Simulation summary

Formula; Space group; Functional; Remark; Net moment [μB/atom]
Ac2SbP; P63/mmc; r2SCAN+rVV10; -; 0.0
ordered GaSe0.5S0.5; P6_3mc; r2SCAN+rVV10; -; 0.0
MnCo5Pt4; C2; r²SCAN; -; 1.5
Al24SnGe4TcO48; P2; r²SCAN; the magnetic order is undecided; 0.0
LuScMg4Rh4; Cmmm; r²SCAN; -; 0.0
Pa3SbN4; P4/mmm; r²SCAN; -; 0.0
La2CdAs4; Pm; r²SCAN; -; 0.0
ilmenite-type TiSnO3; R-3; r²SCAN; -; 0.0
Ga20Nb4PO39N; P1; r²SCAN; -; 0.0
chalcopyrite beryllium silicon nitride; -; r²SCAN; -; 0.0
Ni8RhGa; Cmmm; GGA-PBEsol; -; 0.5
Lu2Mg2Rh3Te8; R-3m; rev-vdW-DF2; -; 0.0
GdBS3; Pna2_1; r²SCAN; -; 0.0
CuF3; R-3c; r²SCAN; -; 0.0
SrCa3Cd2O6; C2/m; r²SCAN; -; 0.0
CaGaN; P4/nmm; r2SCAN+rVV10; -; 0.0
In32Sb2Te15S31; P1; HSEsol; -; 0.0
brucite Mg(OH)2; P-3m1; r²SCAN; -; 0.0
Ba4BiSc2O6; I4/mmm; r²SCAN; -; 0.0
Li2MgHfZrN4; P21/m; r²SCAN; -; 0.0
Ti4Tl2C3; P-3m1; r²SCAN; -; 0.0
Sr2SnSe3; C2/m; r2SCAN+rVV10; -; 0.0
Li3EuNb20O31N; P1; r²SCAN; the magnetic order is undecided; 0.1
Sn3Ge19Si4; P1; r2SCAN+rVV10; -; 0.0